Computed values

monoclinic HfO2 in P21/c, Y on Hf's site next to interstitial H, charge -1, spin 1/2, about C1 symmetry, nucleus: O with 4 Hf at 2.12 to 2.29 Å, 2.13 Å from the atom with the most spin | PBEsol on HSE06 geometries (remark: this charge is never the stable one) | ¹⁷O A_iso -0.19 MHz | ¹⁷O anisotropic hfi parameter (A∥ − a)/2 -6.04 MHz | ¹⁷O NQCC -0.29 MHz | local spin population from Voronoi analysis 0.077 electrons